We ran r²SCAN on a Ga atom (bonded to 4 O; 2.26 Å from the defect) at interstitial H (charge -1; as a hydroxyl; nearest metals Ga at 2.3 Å, Ga at 2.4 Å, Zn at 2.4 Å, In at 2.6 Å and Zn at 2.7 Å) in amorphous form of InGaZnO4 (remark: such values missed their lab check; a learned potential made the glass; it may ionize in a larger cell; metals trap two of the electrons, and in HSE06 such forms are almost never as stable as charge +1; includes a lasting rearrangement of the glass) and found that its ⁷¹Ga QCC (C_Q) is -10.5 MHz and its η (EFG) is 0.43.